When Ga migration by the interstitial mechanism in zinc-blende InP (space group F-43m) (path: the lowest for long-range travel, charge +3) is calculated with DFT (PBEsol), the migration barrier Em is 1.37 eV.

We ran r2SCAN+rVV10 on the band of the Si-H stretch of SiH bonded to three Si (2 modes per cell) at the reacting site after the step Br* + H* → HBr(g) (at two bonded surface atoms (Ge-Br and Ge-H)) on otherwise H-terminated Si(110) (1.3 nm² supercell) (remark: not checked against measurements; the product may have lower forms) and found that its IIR per cell (E ⊥ surface) is 26 km/mol.

We ran r2SCAN meta-GGA on a Ga atom (bonded to 4 O; 3.40 Å from the defect) at interstitial H (charge -1; as a hydroxyl; nearest metals Ga at 2.4 Å, Ga at 2.6 Å, Ga at 2.8 Å, Ga at 2.8 Å and Ga at 2.9 Å) in am-Ga₂O₃ (remark: not checked against measurements; a learned potential made the glass; metals trap two of the electrons; without the cell's charged background, about 0.2 eV higher per unit of positive charge; with the core hole its sign may differ) and found that its initial-state contribution to the Ga 1s binding energy shift from the average over Ga atoms in the defect-free film is 0.15 eV and its Ga 1s binding energy shift without final-state effects, relative to the same atom in the absence of the defect is -0.11 eV.

We ran r2SCAN on r2SCAN+rVV10 geometries on a surface O atom (bonded to H and 2 Al, and to Cr of the adsorbate; donating 2 H bonds to O; 0.2 Å above the adsorbate-free surface's top heavy atom) beside the adsorbed product of the step Cr(CO)6 → Cr(CO)5* + CO on α-Al₂O₃ (0001) (hydroxylated, bridging OH: 15.3 nm⁻²) (adsorbate coverage of 0.73 per nm²) (remark: the product may have lower forms) and found that its Bader effective charge of oxygen in the ground state is -1.46 e and its Bader charge on O in the core-hole state, including the charge of the hole is -0.92 e.

We ran RPBE ΔSCF on r2SCAN+rVV10 geometries on a surface Mo atom (bonded to 10 Mo, and to C of the adsorbate; level with the adsorbate-free surface's top heavy atom) beside intact adsorbed Pt(MeCp)Me3 on clean Mo(110) (adsorbate coverage of 0.89 per nm²) (remark: its lab check passed, but had no case like this; partly dissociated, with a bond stretched by over 18%) and found that its Mo 3d5/2 core-level binding energy relative to EF (calibrated against one experimental peak) is 227.72 eV and its molybdenum 3d5/2 core-electron binding energy shift (ΔCEBE) from the same level in the substrate is -0.18 eV.

When a neutral N atom on As's site in clean GaAs (110) facet (surface cell area 1.35 nm²) is calculated with ωB97M-V//r2SCAN+rVV10 (remark: r2SCAN+rVV10 missed its lab check), the E(top layer) − E(layer 6) is -0.29 eV, the segregation energy from the 6th to the 2nd atomic layer, negative if favorable is -0.37 eV, the segregation energy from the 6th to the 3rd atomic layer, negative if favorable is 0.09 eV and the E_seg, 6th → 4th layer (negative if favorable) is -0.04 eV.

We ran transition-state theory with Eckart tunneling on ωB97M-V//ωB97X-D3(BJ) on the gas-phase protolysis Pt(MeCp)(CH3)F2 + HF → Pt(MeCp)F3 + CH4 (remark: this method missed its lab check on rates) and found that its high-pressure-limit log₁₀(reaction efficiency per collision) at 100 °C is -27.2, its high-pressure-limit log₁₀(reaction efficiency per collision) at 200 °C is -22.4, its high-pressure-limit log₁₀(reaction efficiency per collision) at 300 °C is -19.1 and its high-pressure-limit log₁₀(reaction efficiency per collision) at 400 °C is -16.9.

When the gas-phase reaction Rh(C₂H₄)(acac) + HF → RhH(C₂H₄)(acac)F (acac: acetylacetonate) is calculated with PW6B95-D3(BJ)//ωB97X-D3(BJ) (remark: the same calculation in ωB97M-V missed its lab check on transition metals' reaction enthalpies; a species has a lower, rearranged form), the molar reaction enthalpy ΔrH at T = 298 K is -44.3 kJ/mol.

When He trapped at a vacancy of Al in TiAlN₂ (space group I4₁/amd) (He next to 6 N and 4 Al, one Ti atom moved from its own site to a site of Al, including the vacancy's formation, He taken from He gas, removed Al referred to the pure element) is calculated with r2SCAN meta-GGA (remark: not checked against measurements), the solution energy without ZPE correction is 2.16 eV and the heat of solution with zero-point correction is 2.28 eV.

When the etch step (*O)2SiF2 + HCl(g) → (*O)SiClF2 + *OH (HCl breaking the Si-O back bond; once the site has reacted with 1 HF) on SiO₂ (amorphous, F coverage 4.1 nm⁻²) (Si center, neighbors before reaction F (1.56 Å), F (1.57 Å), O (1.60 Å) and O (1.60 Å), scission of the 1.60 Å bond, 1.45 nm² cell) is calculated with transition-state theory on HSE06-D3(BJ)//r2SCAN+rVV10 with a ωB97M-V cluster correction (remark: r2SCAN+rVV10 missed its lab check on barriers; one patch of a glass that a learned potential made; one site of one small amorphous model; the surface is metastable, as it has a lower form), the log10 reaction rate (s⁻¹ per free site, from gas, 1 Torr, 25 °C) is -18.6, the log10 reaction rate (s⁻¹ per free site, from gas, 1 Torr, 250 °C) is -9.7, the log10 reaction rate (s⁻¹ per free site, from gas, 1 Torr, 600 °C) is -4.9, the base-10 logarithm of the first-order rate constant in s⁻¹ for reaction of the adsorbed reactant at 25 °C is -13.5, the base-10 logarithm of the first-order rate constant in s⁻¹ for reaction of the adsorbed reactant at 250 °C is -3.1 and the base-10 logarithm of the first-order rate constant in s⁻¹ for reaction of the adsorbed reactant at 600 °C is 2.4.

When a C atom (in C7H5CoO2; bonded to O and Co, and to N of the surface) of reacted CoCp(CO)2 (turned into C7H7CoNO2 (with NH2 from the slab, on Hf)) on monoclinic HfO₂(001) after amination, with bridge-bonded NH₂ at 3.8 nm⁻² and bridge-bonded OH at 3.8 nm⁻² (adsorbate coverage of 0.95 per nm²) is calculated with r2SCAN ΔSCF on r2SCAN+rVV10 geometries (remark: not checked against measurements; the surface is metastable, as it has a lower form; other products may be lower), the initial-state part of the C 1s shift (relative to C bonded to O and Co in gaseous CoCp(CO)2) is 0.19 eV.

When the reaction Hf(cyclo[CCHCHCHCH])Cl* → HfCl* + cyclo[CCHCHCHCH]* on Hf/N-terminated HfN(100) is calculated with harmonic transition-state theory on optB88-vdW//rev-vdW-DF2 (remark: the same calculation in rev-vdW-DF2 missed its lab check on barriers; the saddle is mainly another motion than the bond's breaking), the lg(k_fwd/s⁻¹) at 200 °C is -9.3, the lg(k_fwd/s⁻¹) at 300 °C is -5.3, the lg(k_fwd/s⁻¹) at 400 °C is -2.6 and the lg(k_rev/s⁻¹) at 300 °C, site-normalised, unit coverages is 9.1.

We ran rev-vdW-DF2//r2SCAN+rVV10 on the reaction O-H* + SnBr4 → O-SnBr3* + HBr (first ligand exchange) on hydroxylated bixbyite In₂O₃(111) surface with a bridging OH density of 3.4 nm⁻² (surface cell area 1.78 nm²) (remark: r2SCAN+rVV10 missed its lab check on barriers; a lower path may exist; the saddle may be that of another motion) and found that its energy barrier measured from an intermediate is 1.66 eV, its relative energy of the transition state (zero = separated reactants) is -0.19 eV, its Ea,rev (from an intermediate) is 0.82 eV and its ΔE‡_overall, largest rise from any state to a subsequent one, desorption step included is 2.04 eV.

When the otherwise bare (10-10) surface of β-Si₃N₄ with 3.0 H adatoms per nm² (surface unit cell of 1.32 nm²) is calculated with r2SCAN+rVV10 (remark: a rebuilt layer, which a real surface needn't reach), the ⟨q_Bader⟩, added H, CN_N = 1 is 0.45 e and the average H–N bond length of added H bonded to 1 N is 1.020 Å.

We ran r2SCAN on HSE06 geometries on a pair made of a C-on-N substitution and a Ti-on-Al substitution in wurtzite AlN (charge +1, spin 1/2, about C3v symmetry, nucleus: Al with 3 N at 1.87 to 1.89 Å and 1 C at 1.98 Å, 1.98 Å from the atom with the most spin, mean of 3 alike) and found that its quadrupole coupling constant CQ(²⁷Al) is 3.44 MHz and its spin-up minus spin-down electron count in the atom's Voronoi cell is 0.004 electrons.

When a bilayer of GaSe-type GaInS2 (S-In-Ga-S from the bottom) on SnS2 midway between AbC AccA and AbC BaaB stacking (sites lettered from the bottom, anions in capitals, strained to a common lattice) is calculated with DFT-LDA (remark: not checked against measurements), the energy relative to AbC AccA stacking is 21.18 meV per unit cell, the distance from the top atomic plane of the lower layer to the bottom atomic plane of the upper layer is 2.996 Å and the electrostatic potential difference (vacuum above minus vacuum below) is 413.9 mV.

When the reaction TiCpCl3* + Si* → TiCpCl2* + SiCl* on Si/Ti-terminated Ti5Si3(0001) is calculated with harmonic transition-state theory on optB88-vdW//rev-vdW-DF2 (remark: the same calculation in rev-vdW-DF2 missed its lab check on barriers; the program warned about an electronic state; an adsorbate's ring lies on the surface, and has nearly left its metal), the lg(k_rev/s⁻¹) at 300 °C, site-normalised, unit coverages is -10.3.

We ran detailed balance with unit sticking on RPBE//rev-vdW-DF2 on SiHI3 adsorbed on Mo/Si-terminated tetragonal MoSi2(110) (remark: the same calculation in rev-vdW-DF2 missed its lab check on binding energies; some starts fell apart, so it may be short-lived) and found that its log10 of the rate constant for desorption in s⁻¹ at 200 °C is 3.2, its log10 of the rate constant for desorption in s⁻¹ at 300 °C is 5.6 and its log10 of the rate constant for desorption in s⁻¹ at 400 °C is 7.3.

When a shorted capacitor of tetragonal (P4mm) PbZr0.5Ti0.5O3 (001) between Al(001) electrodes (16 cation planes thick, ending in (Zr,Ti)O2 below and PbO above, ordered alloy, fcc Al strained to fit the film, abrupt single-domain model, polarized toward the top interface) is calculated with r2SCAN+rVV10 (remark: not checked against measurements; an electrode reconstructed; carriers spilled into the film in r2SCAN+rVV10, so barriers and fields reflect a pinned band edge, not the interface), the E⊥ in the film (normal to the film plane, negative if opposing P) is 3.3 MV/cm.

When the abstraction ReCl₅(g) + CH₃(g) → ReCl₄(g) + CH₃Cl(g) is calculated with ωB97M-V//ωB97X-D3(BJ), the Eckart tunnelling correction κ for the highest-energy TS at 100 °C is 1.1, the Eckart tunnelling correction κ for the highest-energy TS at 200 °C is 1, the Eckart tunnelling correction κ for the highest-energy TS at 300 °C is 1 and the Eckart tunnelling correction κ for the highest-energy TS at 400 °C is 1.

We ran B2GP-PLYP-D3(BJ)//ωB97X-D3(BJ) on gaseous Cr(CO)4(PF3) (name: tetracarbonyl(trifluorophosphine)chromium) (remark: not checked against measurements; a ground state's spin is unsure) and found that its adiabatic ionization potential is 8.90 eV.

When 12.5 cat% Y-doped polar orthorhombic HfO₂ (Pca21) with charge-compensating vacancies on 3.12% of the oxygen sites and dopants sequentially filling neighboring cation layers perpendicular to the c axis (Hf₂₈Y₄O₆₂ simulation cell under stress-free conditions, homogeneous 180° switching through the Pbcm structure with oxygen crossing the metal-atom planes) is calculated with DFT (PBEsol) (remark: the same calculation in r2SCAN+rVV10 missed its lab check; a more distorted form of the stress-free polar phase is lower; includes an atom's hop to another site; real films switch at far lower fields), the intrinsic coercive field from the maximum slope of the switching path, forward is 20.8 MV/cm and the intrinsic coercive field from max. dE/dP along the path, backward switching is 21.1 MV/cm.

We ran HSE06 at r2SCAN's lattice on a pair made of a Si-on-Ge substitution and the O vacancy in tetragonal GeO₂ (charge +2, C2v symmetry, local vibrational mode: the only one, mainly a stretch of O-Si) (remark: its lab check passed, but had no case like this) and found that its harm. freq. is 957 1/cm.

We ran r2SCAN+rVV10 on a polar Pca2_1 Hf₀.₅Zr₀.₅O₂(001) slab between the Ti faces of two TiB₂(0001) electrodes shorted together (8 cation planes thick, ordered alloy, AlB2-type TiB2 strained to fit the film, abrupt single-domain model, polarization counted from cubic fluorite, polarized from bottom to top, with one O moved from the film's outermost layer into the electrode at the bottom interface, one per 79 Å², neutral cell, planes counted from the interface that the polarization points away from) (remark: not checked against measurements) and found that its average Bader charge of the cations in cation plane 1 is 2.12 e, its average Bader charge of the cations in cation plane 2 is 2.67 e, its average Bader charge of the cations in cation plane 3 is 2.67 e, its average Bader charge of the cations in cation plane 4 is 2.67 e, its average Bader charge of the cations in cation plane 5 is 2.67 e and its average Bader charge of the cations in cation plane 6 is 2.65 e.

When a N interstitial in Au (space group Fm-3m) (N at its preferred site, with 4 Au in its coordination shell) is calculated with r2SCAN meta-GGA, the minimum N-Au distance is 2.07 Å and the distance between the N atom and the closest Au site of the perfect lattice is 1.78 Å.

When a pair made of an Al-on-Si substitution and a B-on-Si substitution in hafnon (HfSiO₄) (charge -1, spin 1/2, about Cs symmetry, nucleus: O with 1 B at 1.62 Å and 2 Hf at 2.31 to 2.36 Å, with the most spin) is calculated with HSE06 hybrid DFT, the ¹⁷O A-tensor eigenvalue of smallest magnitude is 72.9 MHz, the oxygen-17 hyperfine interaction tensor eigenvalue with the middle absolute value is 73.6 MHz, the principal component of A(¹⁷O) with the largest absolute value is -307 MHz and the core-polarisation term of the isotropic ¹⁷O HFCC is 108 MHz.

When Zn replacing Hf near the interface of an amorphous HfO₂ layer on amorphous InGa₃Zn₂O₈ (z = 5.6 Å into a-HfO₂ (z = 0 at interface 2), bonding neighbors: 7 O) is calculated with HSE06 hybrid DFT (remark: one site in one model; the glass itself may hold the carrier; includes a wider rearrangement of the stack; involves a charge at which the stack's own anions bond to each other; not converged with the cell's size; this method missed its lab check), the ε(+2/0) − E_VBM, a-InGa₃Zn₂O₈ is 0.91 eV, the trap depth below the conduction band of amorphous InGa₃Zn₂O₈, +2/0 transition is 1.95 eV, the ε(+2/0) − E_VBM, a-HfO₂ is 0.80 eV and the trap depth below the conduction band of amorphous HfO₂, +2/0 transition is 4.75 eV.

We ran HSE06 hybrid DFT on a Ta-on-Hf substitution in ordered Hf₀.₅Zr₀.₅O₂ (space group Pc) (total magnetic moment 2 μB for q = -1 and 1 μB for q = -2) (remark: one charge is never the lowest (negative U); such energies were too low in their lab check) and found that its vertical optical ionization energy, electron to the conduction band, initial charge state -2 is 1.96 eV.

We ran rev-vdW-DF2//r2SCAN+rVV10 on the removal of one surface atom as PdF2(g) on initially bare Pd(111), after adsorbing 30.5 F per nm² (0.79 nm² cell) (remark: not checked against measurements; a rebuilt layer, which a real surface needn't reach; an upper bound; its electronic state is in doubt) and found that its ΔE_rem (minimum over sites found, any ligands supplied by the surface) is 3.23 eV.

When Fe on Ga's site next to Si on Ga's site in wurtzite GaN (space group P63mc) (charge +1, spin 5/2, about C1 symmetry, nucleus: Fe with 4 N at 1.95 to 2.03 Å, part of the defect and with the most spin) is calculated with r2SCAN on HSE06 geometries (remark: transition-metal guests' couplings missed their lab check; the orbital term is left out, and may be large), the ⁵⁷Fe isotropic HFC constant is -10.6 MHz and the anisotropic ⁵⁷Fe hyperfine coupling constant b (A∥ = a + 2b) is -0.12 MHz.

When missing O atom near the interface of amorphous La₂O₃ with amorphous HfO₂ (1.2 Å into the amorphous La2O3 from interface 1, total charge +1, reaction: H in the O vacancy → the vacancy + H on a nearby anion) is calculated with HSE06 + transition-state theory with a kT/h prefactor (remark: one path at one site in one model; an end point may not be fully relaxed; may include a change elsewhere in the stack; not checked against measurements), the log10 of the reverse-reaction rate per second with zero-point vibrational energy correction, 125 °C is 10.2 and the log10 of the reverse-reaction rate per second with zero-point vibrational energy correction, 400 °C is 11.6.

Experiment gives CdTe (F-43m) a defect level below the conduction band of 0.95 eV (for Ge, deep donor, Cd site). We ran G₀W₀@r2SCAN + r2SCAN+rVV10 relaxation energies on a Ge-on-Cd substitution in cubic CdTe (remark: spin-orbit coupling matters here, and is left out; not converged with the cell's size; not checked against measurements) and found that its charge-state transition level (2+/+) referenced to the VBM is 0.60 eV and its charge-state transition level (+/0) referenced to the VBM is 0.88 eV.